Computed values

1. Ru3IrO8 (space group C2/m), -0.75% biaxial strain in the (001) plane: r2SCAN average DOS within approximately ±0.4 eV of the Fermi level 0.488 states/eV per atom, strain-induced change in total energy 1.213 meV/atom, direction-averaged in-plane stress σ_ip (positive for tension) -2.365 GPa
2. Zr2Ni2ZnGe (space group Amm2), -2% uniaxial strain along [010]: PBEsol average DOS within approximately ±0.4 eV of the Fermi level 1.018 states/eV per atom, largest on-site spin moment 0.001 μB
3. TaVN2 (space group P-6): LAK (remark: doubtful) average DOS within approximately ±0.4 eV of the Fermi level 0.214 states/eV per atom
4. CoPb₄Sc₂Zn₄ (space group Pmm2), on the lattice of Y2CoZn4Pb4: PBE average DOS within approximately ±0.4 eV of the Fermi level 0.560 states/eV per atom
5. Hf₂NbO₈Ti (space group Cmm2): WC average DOS within approximately ±0.4 eV of the Fermi level 0.398 states/eV per atom, spin polarization near E_F 52.37 %, largest on-site spin moment 0.455 μB
6. PdSSe (space group Pca2₁), +2% biaxial strain in the (001) plane: rev-vdW-DF2 (remark: doubtful) average DOS within approximately ±0.4 eV of the Fermi level 0.314 states/eV per atom
7. CdPb₃S₆Sn₂ (space group Cmmm): PBEsol (remark: doubtful: the average over energy may be far from the value at the Fermi level itself, and can even change the other way) average DOS within approximately ±0.4 eV of the Fermi level 0.057 states/eV per atom
8. Hf₃N₆Nb₂Zr (space group P3m1), -3% biaxial strain in the (0001) plane, other dimensions held: LDA average DOS within approximately ±0.4 eV of the Fermi level 0.312 states/eV per atom
9. Se₅SnTe₃W₃ (space group Pm): PBE+D3(BJ) average DOS within approximately ±0.4 eV of the Fermi level 0.288 states/eV per atom
10. Rh₂S₇Sr₃ (space group I4/mmm): optB88-vdW average DOS within approximately ±0.4 eV of the Fermi level 0.510 states/eV per atom
11. TaMo3S8 (space group P-6m2), +1.5% biaxial strain in the (0001) plane: PBE+D3(BJ) average DOS within approximately ±0.4 eV of the Fermi level 0.176 states/eV per atom, strain-induced change in total energy 6.353 meV/atom, direction-averaged in-plane stress σ_ip (positive for tension) 3.972 GPa
12. Si₂Sn (space group P3m1): PBEsol average DOS within approximately ±0.4 eV of the Fermi level 0.142 states/eV per atom